## otherwise H-terminated Si(001)-(2×1) with rebonded SB steps, reaction Ge2H6(g) → Ge2H5* + H* (dissociative adsorption) at two neighbouring rebonded atoms at a step's foot (bare Si and bare Si), periodic surface cell, 4.73 nm²
r2SCAN+rVV10 results
zero-point correction to the adsorption energy before reaction: -0.01 eV
zero-point correction to the reaction energy (from the separated reactants to the product): 0.04 eV